Calculated properties

Ta(NMe2)5 adsorbed on hydroxylated bixbyite Y2O3(111), with 3.1 bridging OH per nm², coverage 0.52 per nm², intact
functional: rev-vdW-DF2//r2SCAN+rVV10
remark: not checked against measurements
E$_{slab}$+ads − E$_{slab}$ − E$_{ads}$,free: -0.79 eV

gas-phase reaction HfCl4(PMe3) → HfCl4 + PMe3
functional: CCSD(T)//PBE0-D3(BJ)
remark: not checked against measurements
ΔH$_{diss}$(298 K) of the bond: 96.8 kJ/mol

Me-amd* + SiCl$_{3}$* formation from SiCl$_{3}$N(C(CH$_{3}$)(NCH$_{3}$))(CH$_{3}$)* on (111)-oriented, Ni/Si-terminated NiSi, Me-amd: N,N'-dimethylacetamidinate
functional: harmonic transition-state theory on rev-vdW-DF2
remark: this method missed its lab check on barriers; only an estimate, as no saddle converged
log10 of the backward rate constant in site⁻¹ s⁻¹ at 300 °C and unit coverages: -5.5
log10 of the reactive sticking coefficient at 300 °C: -2.4

Mn at the Σ5 (310)[001] symmetric tilt grain boundary in bcc Mo, solute in place of Mo, solute density per area 3.19 nm⁻²
functional: PBEsol + Landauer transport
remark: the same calculation in r2SCAN missed its lab check on pure metals' clean boundaries; the functionals differ widely on the added resistance; what a magnetic solute adds depends strongly on the functional; the functionals differ on the solute's moment; may not be converged
spin-up RA product: 1.55 fΩ m²
specific resistance of the spin-down channel: 1.29 fΩ m²

isolated slab with 12 metal-atom layers built from bulk P42/nmc ZrO$_{2}$ in the (110) orientation, hkl relative to a 3.6 Å × 3.6 Å × 5.2 Å cell, unpassivated
functional: PBEsol on r2SCAN+rVV10 geometries
remark: not checked against measurements; it may have no barrier to the lower form; only metastable
surface energy per unit area (mean of both faces): 1.67 J m⁻²
energy above the bulk monoclinic (P21/c) polymorph: 308.2 meV per cation
size of the vacuum-level shift from one face to the other: 0.01 eV

Cu$_{2}$O(100) with a bridging OH density of 5.6 nm⁻², as a model of the native oxide on Cu, reaction O-H* + RuO4 → O* and (RuO4·H)*, surface cell area 1.43 nm²
functional: HSE06-D3(BJ)//r2SCAN+rVV10
remark: not checked against measurements; its electronic state is in doubt
reaction energy to the adsorbed products, relative to the separated reactants: -0.93 eV

an O vacancy near the interface of Hf0.5Zr0.5O2/SiO2 on Si(001), 0.8 Å into the amorphous SiO2 from interface 3, the second interface of SiO2 with Hf0.5Zr0.5O2, at a site bonded to 1 Hf + 1 Si + 1 Zr
functional: HSE06 hybrid DFT
remark: one site in one model; this method missed its lab check
Fermi contact coupling of 177Hf at the atom carrying the most spin, charge state +1: 279.8 MHz

pre-reactive complex of VOCl$_{3}$ and NH$_{3}$ in their gas-phase addition to form V(NH$_{2}$)(OH)Cl$_{3}$, spin multiplicity 1
functional: ωB97X-D3(BJ)
H-N bond length (bond that breaks during the reaction): 1.02 Å
Mayer bond order of the H–N bond broken in the reaction: 0.96
V-N bond distance (bond that forms during the reaction): 2.19 Å
Mayer bond order of the new V–N bond made by the reaction: 0.52
H-O bond distance (bond that forms during the reaction): 2.94 Å
Mayer bond order of the new H–O bond made by the reaction: 0.00

HfCl$_{4}$ on chlorinated m-HfO$_{2}$(-111) with 2.3 on-top and 6.9 bridge-bonded Cl per nm², adsorbed without dissociation, 0.76/nm²
functional: r2SCAN+rVV10
shortest bond from adsorbate Hf to surface Cl: 2.82 Å
largest-magnitude change in Hf-Cl bond length on adsorption (signed): 0.041 Å

bare W(110) surface, reaction Mo(C6H6)2 → C12H11Mo* + H* (by C-H scission) at a full inhibitor layer of aniline (bound by aniline → C6H6N* + ½ H2; 2.0 per nm²), less one molecule per cell,, surface cell area 1.48 nm²
functional: optB88-vdW//r2SCAN+rVV10
remark: not checked against measurements; a structure isn't fully relaxed
reaction energy to the adsorbed products, relative to the separated reactants: -4.00 eV

amorphous In-Ga-Zn-O (In:Ga:Zn = 1:3:6), Ga atom (bonded to 5 O at 1.88 to 2.06 Å), defect-free, melt-quenched sample 3
functional: r2SCAN with semicore states
remark: such values missed their lab check; a learned potential made the glass
⁷¹Ga quadrupolar coupling constant C_Q: -6.6 MHz

Ti-terminated rock-salt TiN(111) / MnP-type NiSi(010) junction, from bottom to top, interface supercell of 15:4 surface cells, strain no more than 3%, close-packed rows 6° off those of the crystal before
functional: PBEsol + Landauer transport
remark: the same calculation in r2SCAN missed its lab check on sharp joins of pure metals; an idealized interface
specific resistance: 2.11 fΩ m²
average reflection probability for electrons incident from the lower TiN: 77.1 %
R̄ for electrons incident from the upper NiSi: 49.1 %
area-normalised Landauer conductance, G/A: 0.2985 ×10¹⁵ S/m²

Cl-covered Ge(001)-2×1, neutral As atom on Ge's site, 1.28 nm² cell
functional: HSE06-D3(BJ)//r2SCAN+rVV10
remark: r2SCAN+rVV10 missed its lab check; its electronic state is in doubt
E$_{seg}$(9→6), negative = favourable: -0.02 eV
segregation energy from the ninth atomic layer to the top atomic layer, with that site's Cl gone to the gas as ½ Cl2 (negative if favourable): 0.37 eV

a shorted capacitor of polar (Pca21) HfO2 (001) between RhAl(110) electrodes, 8 cation planes thick, CsCl-type RhAl strained to fit the film, abrupt single-domain model, polarization counted from cubic fluorite, at the interface that the polarization points away from
functional: r2SCAN+rVV10
remark: not checked against measurements
areal density of Hf(film)–Rh(electrode) contacts: 8.9 per nm²
d$_{min}$(Hf_film–Rh_electrode): 2.92 Å
average contact length d$_{avg}$ from hafnium in the film to rhodium in the electrode: 3.20 Å
areal density of Hf(film)–Al(electrode) contacts: 7.6 per nm²
d$_{min}$(Hf_film–Al_electrode): 2.94 Å
average contact length d$_{avg}$ from hafnium in the film to aluminum in the electrode: 3.15 Å

C (Fd-3m), in uniaxial strain normal to (110), lateral lattice held
functional: DFT (PBEsol)
true stress at 1.2% elongation: 13.6 GPa
true stress at 3% elongation: 32.1 GPa
true stress at 6% elongation: 58.0 GPa
true stress at 9% elongation: 78.6 GPa
true stress at 12% elongation: 94.2 GPa
true stress at 15% elongation: 105.5 GPa

NiSi$_{2}$ (Fm-3m), randomly placed C atoms on Si sites, c = 2.9/100 per lattice site, or 4% relative to Si sites only, static ions, directional average
functional: r2SCAN + Kubo-Greenwood on PBEsol geometries
remark: not checked against measurements; the extrapolation to zero broadening is over 20% unsure
residual resistivity ρ$_{0}$: 22.2 uOhm cm
ratio of residual resistivity ρ$_{0}$ to defect content: 7.7 μΩ cm per % of sites

Ru substituted at the Zr position in non-crystalline ZrB$_{2}$, avg. over sites
functional: r2SCAN meta-GGA
remark: not checked against measurements; a learned potential made the glass; sites were chosen for an easy hop of the host's atom
solute–vacancy binding energy for an adjacent Zr vacancy (positive = attraction): 0.07 eV
migration energy for exchange with a neighbouring Zr vacancy: 1.72 eV
ΔE$_{a}$ vs Zr self-diffusion, vacancy hop (barrier difference − binding): 0.34 eV

the third transition state in the aqueous cleavage of the Si-Ge bond of Si(GeH3)(OH)2-GeH3 (a cluster model of SiGe) by water (helped by NH3), 3 further explicit waters, etchant at 1 mol/L, associative path; at this point: H transfer
functional: B3LYP-D4/C-PCM
Si-Ge bond distance (bond to the leaving group): 4.171 Å
magnitude of the imaginary vibrational frequency: 1273 cm⁻¹

α-cristobalite SiO2(101) with 4.9 single silanols per nm², C atom (in a molecule with no bond to the surface; bonded to H and 2 C; one of 4 alike) of intact adsorbed benzotriazole, coverage 0.61 per nm²
functional: PBEsol ΔSCF on r2SCAN+rVV10 geometries
remark: its lab check passed, but had no case like this
BE(C 1s) relative to E$_{vac}$ of the surface prior to adsorption (single-line experimental calibration): 290.63 eV

aqueous conversion of [Co(C3H4N2)(H2O)5]²⁺ (octahedral, quartet, ligand bound by 1 ring N, protonated at ring N) to [Co(C3H4N2)(H2O)4]²⁺ (trigonal bipyramidal, quartet, ligand bound by 1 ring N, protonated at ring N), balanced by liquid water; ligand, in any protonation state: pyrazole
functional: ωB97M-V/SMD//B3LYP-D4 with no outer waters
remark: not checked against measurements
standard-state Gibbs free energy change (25 °C): 26.8 kJ/mol

ZnGaInO$_{4}$ (P2/m), missing O atom neighboring antisite Zn on the Ga sublattice, no cation disorder, O site with first shell of 2 Ga + 2 Zn at mean distance 1.99 Å, net spin moment 1 μB in charge state 0 and 0 μB in charge state -1
functional: DD-r2SCAN
remark: one charge is never the lowest (negative U)
(-1/0) level relative to the valence band maximum: 3.56 eV
(-1/0) level's depth below the conduction band minimum: 0.52 eV

the reaction CH3NH2* → CH3NH* + H* on Ru(10-15)
functional: harmonic transition-state theory on r2SCAN+rVV10//rev-vdW-DF2
remark: the same calculation in rev-vdW-DF2 missed its lab check on barriers
log10 of the forward rate constant in s⁻¹ at 200 °C: 4.8
log10 of the forward rate constant in s⁻¹ at 300 °C: 6.2
log10 of the forward rate constant in s⁻¹ at 400 °C: 7.2
log10 of the backward rate constant in site⁻¹ s⁻¹ at 300 °C and unit coverages: 0.3
log10 of the reactive sticking coefficient at 300 °C: 0.0

third saddle point along the reaction coordinate for Si–O cleavage by H$_{2}$F$_{3}$⁻ in water (SiO$_{2}$ modeled as a Si(OH)$_{2}$F-OSi(OH)$_{3}$ cluster), 3 further explicit waters, etchant at 1 mol/L, associative path; at this point: Si-O breaks
functional: ωB97M-V/SMD//B3LYP-D4
Wiberg bond index of the Si–O bond to the leaving group: 0.24
intrinsic atomic orbital (IAO) charge on the Si center: 2.00 e
IAO atomic charge on the departing O atom: -0.88 e

clean Si0.5Ge0.5(001)-2×1, band of the symmetric Ge-H stretch of GeH3 bonded to Si (one mode per cell) at the reacting site after the step GeH4(g) → GeH3* + H* (at the two atoms of one dimer (bare Si and bare Si)), 2.5 nm² cell
functional: r2SCAN+rVV10
remark: the product may have lower forms
harmonic normal-mode frequency: 2111 cm⁻¹
anharmonic wavenumber ν̃_anh (Morse approximation): 2033 cm⁻¹
harmonic frequency of the deuterated isotopologue (D replacing H): 1497 cm⁻¹